Relaxed structures from a DFT study of the ligand transfer F* + GeCl4 → Cl* + GeFCl3, which hands Cl to a top Zn atom (originally bonded to 4 F and 1 O) on fluorinated wurtzite ZnO(10-10), with 11.9 F per nm²

They can include metastable forms and reference structures, such as a clean host or a free molecule. Learned potentials proposed many of the starting structures, and made any amorphous part.

A slab (Cl4F32GeO48Zn64), relaxed in r2SCAN+rVV10 with the first 72 atoms held:
149
Lattice="12.232 0 0 -5.4269 10.9622 0 0 0 30" pbc="T T F"
F 7.604 2.604 6
F 3.189 5.344 6
F -1.225 8.085 6
F 6.592 10.825 6
F 5.708 0.108 6.566
F 1.293 2.848 6.566
F 9.11 5.589 6.566
F 4.696 8.329 6.566
Zn 0.763 1.065 7.164
Zn 8.58 3.806 7.164
Zn 4.166 6.546 7.164
Zn -0.249 9.287 7.164
Zn 6.806 1.475 7.353
Zn 2.391 4.216 7.353
Zn -2.023 6.957 7.353
Zn 5.794 9.697 7.353
O 2.419 0.333 7.753
O 10.237 3.073 7.753
O 5.822 5.814 7.753
O 1.407 8.554 7.753
F 8.484 0.379 7.923
F 4.069 3.119 7.923
F -0.345 5.86 7.923
F 7.472 8.6 7.923
O 11.643 0.29 8.563
Zn 10.093 1.431 8.645
O 7.228 3.031 8.563
Zn 5.678 4.171 8.645
O 2.813 5.771 8.563
Zn 1.264 6.912 8.645
O -1.601 8.512 8.563
Zn -3.151 9.652 8.645
Zn 3.641 1.34 8.679
Zn -0.774 4.081 8.679
Zn 7.043 6.822 8.679
Zn 2.629 9.562 8.679
F 5.519 0.695 8.988
F 1.105 3.436 8.988
F 8.922 6.176 8.988
F 4.507 8.917 8.988
Zn 12.2 0.006 10.413
Zn 7.785 2.747 10.413
Zn 3.371 5.487 10.413
Zn -1.044 8.228 10.413
O 9.46 1.704 10.505
O 5.045 4.444 10.505
O 0.63 7.185 10.505
O -3.784 9.925 10.505
O 3.331 1.725 10.573
O -1.083 4.466 10.573
O 6.734 7.206 10.573
O 2.319 9.947 10.573
Zn 6.114 0.017 10.766
Zn 1.699 2.757 10.766
Zn -2.716 5.498 10.766
Zn 5.102 8.238 10.766
Zn 9.171 0.023 11.44
Zn 10.832 2.724 11.447
Zn 4.756 2.763 11.44
Zn 0.342 5.504 11.44
Zn 6.417 5.465 11.447
Zn -4.073 8.244 11.44
Zn 2.002 8.205 11.447
Zn -2.412 10.946 11.447
O 0.27 1.677 11.48
O 6.446 1.766 11.519
O 8.087 4.417 11.48
O 2.031 4.507 11.519
O -2.384 7.247 11.519
O 3.673 7.158 11.48
O -0.742 9.898 11.48
O 5.433 9.988 11.519
O 2.487 0.294 13.345
O 8.659 0.387 13.311
Zn 0.797 1.312 13.339
O 10.296 3.03 13.343
O 4.254 3.13 13.319
O -0.154 5.87 13.312
Zn 4.216 6.803 13.34
O 1.468 8.519 13.34
O 7.656 8.604 13.31
Zn -0.211 9.558 13.346
Zn 6.979 1.408 13.377
Zn 8.608 4.063 13.351
Zn 2.574 4.152 13.375
O 5.896 5.767 13.353
Zn -1.831 6.89 13.368
Zn 5.984 9.632 13.371
Zn -0.494 4.113 14.04
Zn 7.342 6.842 14.048
Zn 2.906 9.594 14.047
Zn 3.904 1.389 14.078
O 5.543 0.344 14.219
O 1.137 3.065 14.181
O 8.981 5.813 14.206
O 4.547 8.563 14.193
O 11.677 0.332 14.342
O 7.253 3.072 14.333
O 2.859 5.822 14.321
O -1.569 8.56 14.322
Zn 9.996 1.366 14.421
Zn 1.182 6.849 14.421
Zn -3.246 9.59 14.419
Zn 5.578 4.107 14.456
F -1.054 4.753 15.84
F 6.752 7.521 15.829
F 2.3 10.224 15.842
F 3.291 2.042 15.867
Zn 1.405 2.698 16.081
Zn 9.313 5.437 16.106
Zn 4.873 8.176 16.075
Zn 0.419 10.937 16.114
Zn 0.087 0.057 16.195
Zn 7.882 2.796 16.194
Zn 3.461 5.535 16.192
Zn -0.937 8.296 16.166
O 9.418 1.632 16.271
O 5.001 4.39 16.312
O 0.627 7.182 16.269
O -3.792 9.879 16.274
F 1.735 4.551 16.667
F 6.273 1.74 16.872
F -2.541 7.229 16.865
F 5.278 9.948 16.87
O 8.019 4.483 16.982
O 3.655 7.199 17.031
O 0.205 1.717 17.066
O -0.762 9.916 17.078
Zn 9.012 0.059 17.449
Zn 4.594 2.85 17.545
Zn 0.226 5.651 17.477
Zn 8.023 8.311 17.463
Zn 6.392 5.201 17.634
Zn 2.01 7.959 17.611
Zn 10.759 2.372 17.666
Zn -2.425 10.627 17.666
F 3.591 1.396 18.306
F 6.911 6.971 18.271
F 2.489 9.703 18.297
Cl -1.221 4.405 18.702
F 9.851 1.113 18.83
F 5.679 3.85 18.833
F 1.207 6.67 18.816
F -3.39 9.412 18.829
F 3.02 4.037 18.857
Cl 4.392 6.347 20.358
Ge 3.336 4.538 20.504
Cl 1.443 4.777 21.377
Cl 4.361 2.993 21.479

A slab (Cl4F32GeO48Zn64), relaxed in r2SCAN+rVV10 with the first 72 atoms held:
149
Lattice="12.232 0 0 -5.4269 10.9622 0 0 0 30" pbc="T T F"
F 7.604 2.604 6
F 3.189 5.344 6
F -1.225 8.085 6
F 6.592 10.825 6
F 5.708 0.108 6.566
F 1.293 2.848 6.566
F 9.11 5.589 6.566
F 4.696 8.329 6.566
Zn 0.763 1.065 7.164
Zn 8.58 3.806 7.164
Zn 4.166 6.546 7.164
Zn -0.249 9.287 7.164
Zn 6.806 1.475 7.353
Zn 2.391 4.216 7.353
Zn -2.023 6.957 7.353
Zn 5.794 9.697 7.353
O 2.419 0.333 7.753
O 10.237 3.073 7.753
O 5.822 5.814 7.753
O 1.407 8.554 7.753
F 8.484 0.379 7.923
F 4.069 3.119 7.923
F -0.345 5.86 7.923
F 7.472 8.6 7.923
O 11.643 0.29 8.563
Zn 10.093 1.431 8.645
O 7.228 3.031 8.563
Zn 5.678 4.171 8.645
O 2.813 5.771 8.563
Zn 1.264 6.912 8.645
O -1.601 8.512 8.563
Zn -3.151 9.652 8.645
Zn 3.641 1.34 8.679
Zn -0.774 4.081 8.679
Zn 7.043 6.822 8.679
Zn 2.629 9.562 8.679
F 5.519 0.695 8.988
F 1.105 3.436 8.988
F 8.922 6.176 8.988
F 4.507 8.917 8.988
Zn 12.2 0.006 10.413
Zn 7.785 2.747 10.413
Zn 3.371 5.487 10.413
Zn -1.044 8.228 10.413
O 9.46 1.704 10.505
O 5.045 4.444 10.505
O 0.63 7.185 10.505
O -3.784 9.925 10.505
O 3.331 1.725 10.573
O -1.083 4.466 10.573
O 6.734 7.206 10.573
O 2.319 9.947 10.573
Zn 6.114 0.017 10.766
Zn 1.699 2.757 10.766
Zn -2.716 5.498 10.766
Zn 5.102 8.238 10.766
Zn 9.171 0.023 11.44
Zn 10.832 2.724 11.447
Zn 4.756 2.763 11.44
Zn 0.342 5.504 11.44
Zn 6.417 5.465 11.447
Zn -4.073 8.244 11.44
Zn 2.002 8.205 11.447
Zn -2.412 10.946 11.447
O 0.27 1.677 11.48
O 6.446 1.766 11.519
O 8.087 4.417 11.48
O 2.031 4.507 11.519
O -2.384 7.247 11.519
O 3.673 7.158 11.48
O -0.742 9.898 11.48
O 5.433 9.988 11.519
O 2.488 0.283 13.349
O 8.671 0.384 13.31
Zn 0.814 1.33 13.341
O 10.298 3.041 13.341
O 4.247 3.13 13.307
Zn 8.615 4.078 13.35
O 5.892 5.776 13.348
O -0.166 5.875 13.307
Zn 4.199 6.794 13.339
O 1.47 8.513 13.342
O 7.66 8.605 13.322
Zn -0.219 9.539 13.346
Zn 6.996 1.406 13.366
Zn 2.57 4.148 13.374
Zn -1.851 6.892 13.382
Zn 5.984 9.632 13.372
Zn 3.918 1.376 14.043
Zn -0.501 4.123 14.048
Zn 2.912 9.591 14.046
Zn 7.308 6.866 14.088
O 5.555 0.34 14.191
O 1.136 3.084 14.212
O 8.947 5.824 14.227
O 4.546 8.548 14.177
O 11.699 0.339 14.318
O 7.251 3.077 14.316
O 2.848 5.809 14.336
O -1.563 8.552 14.35
Zn 10.019 1.361 14.408
Zn 5.578 4.111 14.421
Zn 1.172 6.848 14.425
Zn -3.244 9.582 14.45
F 3.321 2.046 15.829
F -1.082 4.811 15.83
F 2.3 10.238 15.832
F 6.713 7.517 15.893
Zn 1.434 2.701 16.105
Zn 9.25 5.45 16.128
Zn 4.829 8.186 16.078
Zn 0.431 10.924 16.075
Zn 0.087 0.053 16.184
O 9.444 1.661 16.245
Zn 7.893 2.783 16.153
Zn 3.478 5.533 16.191
Zn -0.922 8.263 16.208
O 5.027 4.389 16.277
O 0.634 7.121 16.283
O -3.803 9.866 16.307
F 5.175 10.031 16.656
F 6.279 1.731 16.867
F 1.854 4.478 16.89
F -2.537 7.217 16.879
O 3.609 7.203 17.03
O 0.227 1.704 17.061
O 8.067 4.404 17.061
O -0.749 9.925 17.055
Zn 9.021 0.112 17.438
Zn 4.604 2.815 17.456
Zn 0.164 5.563 17.463
Zn 10.788 2.422 17.631
Zn 8.014 8.327 17.551
Zn 6.409 5.104 17.671
Zn 1.98 7.938 17.674
Zn -2.406 10.641 17.65
F -0.945 4.187 18.248
F 3.508 1.464 18.264
F 7.105 6.799 18.32
F 2.573 9.703 18.286
F 9.847 1.204 18.809
F 5.415 3.914 18.833
F 6.228 9.19 18.867
F -3.214 9.367 18.851
Cl 0.831 6.8 19.286
Cl 4.502 6.941 20.174
Ge 5.828 8.55 20.444
Cl 7.606 7.974 21.384
Cl 4.887 10.153 21.412
